DFT results

With DD-r2SCANH, we obtain for NaAg2BiBr6 (R3) a calculated band-gap energy of 4.32 eV. Calculations on CsLiCdS2 (I-4m2) with PET-OMat-S (machine-learned potential) (remark: without LO-TO splitting) yield a highest optical phonon frequency at Γ of 302 cm⁻¹. With r2SCAN meta-GGA, we obtain for Ir1 Pd1 Pt2 (#123) (on the lattice of CoPt2Pd) a Fermi velocity averaged over the Fermi surface of 3.171 10⁵ m/s. Calculations on Al1 O6 Sc1 W1 (#163) with HSE06+BSE yield a ground-state direct-exciton binding energy of 0.819 eV, an EX (lowest bright state) of 3.618 eV and a BSE refractive index at 589 nm of 2.289. Calculations on ZnSiO3 (C2/m) with mBEEF yield an electron effective mass of 0.35 m_0. Calculations on Hf3TaN4 (Pmm2) (+1.5% uniaxial strain along [100]) with r2SCAN meta-GGA yield a ρ(300 K) of 25.2 micro-ohm cm. Calculations on Ir1 Mn3 Sc2 (#166) with DFT (PBEsol) yield an E_form of -0.39 eV per atom. With r2SCAN meta-GGA, we obtain for As1 Ba3 Br3 (#221) (remark: doubtful) an orientationally averaged electronic relative permittivity εr,∞ of 4.501 and an orientationally averaged refractive index in the long-wavelength limit of 2.122. With r2SCAN+rVV10, we obtain for Cd1 Se1 Sn1 Te1 (#186) (on the lattice of SnZnSeTe) a lowest optical phonon frequency at Γ (imaginary shown as negative) of 19.93 cm⁻¹. Calculations on LiRhIn2 (Fm-3m) with PET-OMAD-S (machine-learned potential) (remark: without LO-TO splitting) yield a highest optical phonon frequency at Γ of 335 cm⁻¹. Calculations on La1 Lu1 O6 Si1 Zn1 (#146) with DFT (PBEsol) yield a hole eff. mass (directional harmonic avg.) of 2.073 m_0, a Hill shear modulus of 73.65 GPa, an E_Hill of 192.9 GPa, a C11 of 294.9 GPa, a C12 of 139.1 GPa and a C13 of 93.66 GPa. Calculations on Mg1 Mn4 Nb1 (#216) with rSCAN yield a total magnetic moment per atom of 2.12 μB/atom.